| compound | symmetry | system | experimental value | theory | remark | magnetization M [μ_B/atom] |
|---|---|---|---|---|---|---|
| β-manganese monoboride | - | - | saturation moment per atom = 0.915 μB (FeB type) | optB88-vdW | - | 0.91 |
| Ta2FeCoNi4 | Cmmm | - | - | vdW-DF-cx | - | 0.29 |
| Ba2SrRe2O8 | R-3m | - | - | GGA-PBEsol | not the ground state | 0.31 |
| Sr2Au2CoO2S2 | I4/mmm | - | - | optB88-vdW | - | 0.24 |
| WRu2Ni | P4/mmm | keeping the NbRu2Ni lattice | - | DFT-LDA | - | 0.00 |
| Mg2MnHgTe4 | P3m1 | keeping the Mg2CdHgTe4 lattice | - | HSE06 hybrid DFT | - | 0.62 |
| NbCoSi | F-43m | keeping the VCoSi lattice | - | MS2 | - | 0.00 |
| L12 Co3Pt | - | - | - | WC | - | 1.41 |